PBE+D3 predicts that a sheet of MgZnSn6O8 (remark: doubtful: it includes the strain energy of another functional's geometry) has a mixing enthalpy ΔH_mix with respect to MgSn3O4 and ZnSn3O4 in the same 2D structure of 0.533 meV per atom.